First-principles data

| Crystal | System | Method | Remark | Result |
|---|---|---|---|---|
| O-precovered Ru(0001) (0.25 ML, hcp sites, 2×2) | C atom (bonded to 2 H and 2 C) of intact adsorbed Si(nPr)Cl3, 0.99 nm⁻² coverage | PBEsol ΔSCF on r²SCAN+rVV10 geometries | its lab check passed, but had no case like this; at best metastable, as a reacted form is lower | core-level C 1s binding energy (from the Fermi level, calibrated to one measured line) 284.86 eV |
| gaseous 1,2,4-triazole | C atom (bonded to H and 2 N; C-N 1.32 to 1.36 Å), one molecule in free space | PBEsol ΔSCF on r²SCAN+rVV10 geometries | - | core-level C 1s binding energy (from the vacuum level, calibrated to one measured line) 292.16 eV; core-level C 1s binding-energy shift (relative to C bonded to 4 H in gaseous CH4) 1.32 eV |
| α-cristobalite SiO2(101) with 4.9 single silanols per nm² | C atom (in a molecule with no bond to the surface; bonded to H and 2 C; one of 5 alike) of intact adsorbed benzaldehyde, coverage 0.61 per nm² | PBEsol ΔSCF on r²SCAN+rVV10 geometries | its lab check passed, but had no case like this | core-level C 1s binding energy (from the vacuum level of the adsorbate-free surface, calibrated to one measured line) 290.58 eV |
| bare amorphous InGaZnO4 | C atom (bonded to 3 H and O) of intact adsorbed MeOH, coverage 0.86 per nm² | HSE06 ΔSCF on r²SCAN+rVV10 geometries | its lab check passed, but had no case like this; one small patch, and a learned potential made the glass | core-level C 1s binding energy (from the vacuum level of the adsorbate-free surface, calibrated to one measured line) 292.80 eV |
| gaseous dichlorobis(cyclopentadienyl)titanium (TiCp2Cl2) | C atom (bonded to H, 2 C and Ti; one of 10 alike), isolated molecule | HSE06 ΔSCF on r²SCAN+rVV10 geometries | - | core-level C 1s binding energy (from the vacuum level, calibrated to one measured line) 290.61 eV; core-level C 1s binding-energy shift (relative to C bonded to 4 H in gaseous CH4) -0.23 eV |
| AlN(0001), with NH2 on three in four of the top Al atoms and NH3 on the rest | C atom (in C5HF6O2, which has no bond to the surface; bonded to O and 2 C; one of 2 alike) of reacted hexafluoroacetylacetone (enol) (split into C5HF6O2 (with no bond to the surface) and H (on N)), coverage 1.00 per nm² | PBEsol ΔSCF on r²SCAN+rVV10 geometries | its lab check passed, but had no case like this; the slab has an unscreened polarization field; the slab's own field lowers the top's lines by roughly 0.55 eV against the substrate's; other products may be lower | core-level C 1s binding energy (from the vacuum level of the adsorbate-free surface, calibrated to one measured line) 290.85 eV |
| bare diamond(100), with symmetric dimers (2×1) | surface C atom (bonded to 3 C; level with the surface's top heavy atom; one of 16 alike) | r²SCAN ΔSCF on r²SCAN+rVV10 geometries | less sure, as electrons probably drifted into a level that the hole pulls down | core-level C 1s binding energy (from the vacuum level, calibrated to one measured line) 289.79 eV; core-level C 1s binding-energy shift (relative to the substrate's own line) -1.16 eV; final-state (screening) part of the C 1s shift (relative to the substrate's own line) -0.39 eV |
| Mo(110) with half a monolayer of O adsorbed at three-fold hollows in a (2×1) pattern | C atom (in C2H6N; bonded to 3 H and N; one of 2 alike) of reacted HfCp(NMe2)3 (split into C9H17HfN2 (on Mo and O) and C2H6N (on Mo)), 0.89 nm⁻² coverage | r²SCAN ΔSCF on r²SCAN+rVV10 geometries | its lab check passed, but had no case like this; other products may be lower | core-level C 1s binding energy (from the Fermi level, calibrated to one measured line) 285.24 eV |
| gaseous tricarbonyl(1,3-cyclohexadiene)ruthenium (Ru(chd)(CO)3) | C atom (bonded to H, 2 C and Ru; C-C 1.43 to 1.51 Å, C-Ru 2.22 Å; one of 2 alike), one molecule in free space | PBEsol ΔSCF on r²SCAN+rVV10 geometries | its lab check passed, but lacked some of these elements | core-level C 1s binding energy (from the vacuum level, calibrated to one measured line) 290.30 eV; core-level C 1s binding-energy shift (relative to C bonded to 4 H in gaseous CH4) -0.54 eV |
| gaseous phenol | C atom (bonded to H and 2 C; the 3rd highest in binding energy of 3 such), one molecule in free space | HSE06 ΔSCF on r²SCAN+rVV10 geometries | - | core-level C 1s binding energy (from the vacuum level, calibrated to one measured line) 290.10 eV; core-level C 1s binding-energy shift (relative to C bonded to 4 H in gaseous CH4) -0.74 eV |
| gaseous bis(acetylacetonato)palladium (Pd(acac)2) | C atom (bonded to H and 2 C; one of 2 alike), one molecule in free space | RPBE ΔSCF on r²SCAN+rVV10 geometries | its lab check passed, but lacked some of these elements | core-level C 1s binding energy (from the vacuum level, calibrated to one measured line) 289.39 eV; core-level C 1s binding-energy shift (relative to C bonded to 4 H in gaseous CH4) -1.45 eV |
| adsorbate-free Ir (111) facet | C atom (bonded to 3 H and N; one of 6 alike) of intact adsorbed SiH(NMe2)3, 0.98 nm⁻² coverage | r²SCAN ΔSCF on r²SCAN+rVV10 geometries | its lab check passed, but had no case like this; at best metastable, as a reacted form is lower | core-level C 1s binding energy (from the Fermi level, calibrated to one measured line) 285.23 eV |
| amorphous Al2O3 with 7.2 OH per nm² | C atom (bonded to 3 F and C; one of 2 alike) of intact adsorbed hexafluoroacetylacetone (enol), coverage 0.90 per nm² | r²SCAN ΔSCF on r²SCAN+rVV10 geometries | its lab check passed, but had no case like this; one small patch, and a learned potential made the glass; the surface is metastable, as it has a lower form; less sure, as electrons probably drifted into a level that the hole pulls down | core-level C 1s binding energy (from the vacuum level of the adsorbate-free surface, calibrated to one measured line) 297.95 eV |
| (0001) face of SiC (4H polytype) bearing one OH per uppermost Si atom | C atom (bonded to 2 H, C and Al; one of 3 alike) of intact adsorbed AlEt3, 1.02 nm⁻² coverage | r²SCAN ΔSCF on r²SCAN+rVV10 geometries | its lab check passed, but had no case like this; an idealized termination | core-level C 1s binding energy (from the vacuum level of the adsorbate-free surface, calibrated to one measured line) 287.57 eV; core-level C 1s binding-energy shift (relative to the substrate's own line) -0.08 eV; initial-state part of the C 1s shift (relative to the substrate's own line) -1.59 eV; final-state (screening) part of the C 1s shift (relative to the substrate's own line) 1.51 eV |
| unfunctionalized (10-10) face of ZnO in the wurtzite structure | C atom (in C2H6N; bonded to 3 H and N; one of 2 alike) of the adsorbed product of the step SiMe3(NMe2) → SiMe3* + NMe2*, 0.75 nm⁻² coverage | PBEsol ΔSCF on r²SCAN+rVV10 geometries | its lab check passed, but had no case like this; the product may have lower forms | core-level C 1s binding energy (from the vacuum level of the adsorbate-free surface, calibrated to one measured line) 290.03 eV |
| pristine monoclinic HfO2(-111) | C atom (in C5H7O2; bonded to H and 2 C) of reacted acetylacetone (enol) (split into C5H7O2 (on Hf) and H (on O)), 0.76 nm⁻² coverage | PBEsol ΔSCF on r²SCAN+rVV10 geometries | its lab check passed, but had no case like this; other products may be lower | core-level C 1s binding energy (from the vacuum level of the adsorbate-free surface, calibrated to one measured line) 289.64 eV |
| bare RuAl (110) substrate | C atom (in C2H6FSi; bonded to 3 H and Si; one of 2 alike) of reacted SiMe3F (split into C2H6FSi (on Ru) and CH3 (on Ru)), 1.00 nm⁻² coverage | PBEsol ΔSCF on r²SCAN+rVV10 geometries | its lab check passed, but had no case like this; other products may be lower | core-level C 1s binding energy (from the Fermi level, calibrated to one measured line) 283.72 eV |
| adsorbate-free Al (111) facet | C atom (bonded to 3 H and Al; one of 2 alike) of intact adsorbed AlMe2Cl, 0.91 nm⁻² coverage | RPBE ΔSCF on r²SCAN+rVV10 geometries | its lab check passed, but had no case like this | core-level C 1s binding energy (from the Fermi level, calibrated to one measured line) 283.37 eV |
| bare GaAs (110) substrate | C atom (in C2H6N; bonded to 3 H and N; one of 2 alike) of the adsorbed product of the step Hf(NMe2)4 → Hf(NMe2)3* + NMe2*, 0.74 nm⁻² coverage | r²SCAN ΔSCF on r²SCAN+rVV10 geometries | its lab check passed, but had no case like this; the product may have lower forms | core-level C 1s binding energy (from the vacuum level of the adsorbate-free surface, calibrated to one measured line) 290.04 eV |
| OH-terminated m-ZrO2(-111) (4.5 bridging OH nm⁻²) | C atom (bonded to O and 2 C, and to O of the surface) of intact adsorbed hexafluoroacetylacetone (enol), 0.75 nm⁻² coverage | r²SCAN ΔSCF on r²SCAN+rVV10 geometries | its lab check passed, but had no case like this; at best metastable, as a reacted form is lower; a bond of the surface opens | core-level C 1s binding energy (from the vacuum level of the adsorbate-free surface, calibrated to one measured line) 293.47 eV |
| adsorbate-free W (110) facet | C atom (in CO; bonded to O, and to 4 W of the surface) of reacted tricarbonyl(1,3-cyclohexadiene)ruthenium (split into C8H8O2Ru (on W) and CO (on W)), 0.88 nm⁻² coverage | PBEsol ΔSCF on r²SCAN+rVV10 geometries | its lab check passed, but had no case like this; other products may be lower | core-level C 1s binding energy (from the Fermi level, calibrated to one measured line) 284.97 eV |
| (0001) surface of β-Si3N4 with NH2 and NH coverages of 6.0 and 6.0 nm⁻² | C atom (in C10H24N3W; bonded to N and 3 C; one of 2 alike) of the adsorbed product of the step N-H* + W(NtBu)2(NMe2)2 → N-W(NtBu)2(NMe2)* + HNMe2, 0.67 nm⁻² coverage | r²SCAN ΔSCF on r²SCAN+rVV10 geometries | its lab check passed, but had no case like this; the product may have lower forms | core-level C 1s binding energy (from the vacuum level of the adsorbate-free surface, calibrated to one measured line) 290.13 eV |
| gaseous tert-butylamine (tBuNH2) | C atom (bonded to 3 H and C; one of 3 alike), one molecule in free space | r²SCAN ΔSCF on r²SCAN+rVV10 geometries | - | core-level C 1s binding energy (from the vacuum level, calibrated to one measured line) 290.33 eV; core-level C 1s binding-energy shift (relative to C bonded to 4 H in gaseous CH4) -0.51 eV; initial-state part of the C 1s shift (relative to C bonded to 4 H in gaseous CH4) 0.13 eV; final-state (screening) part of the C 1s shift (relative to C bonded to 4 H in gaseous CH4) -0.64 eV |
| Si(100)-(2×1) with two Cl atoms per dimer, one at each end | C atom (in C4H8O; bonded to H, O and C, and to Si of the surface) of reacted butanal (inserted into a surface Si-Si bond), 0.85 nm⁻² coverage | PBEsol ΔSCF on r²SCAN+rVV10 geometries | other products may be lower | core-level C 1s binding energy (from the vacuum level of the adsorbate-free surface, calibrated to one measured line) 290.81 eV |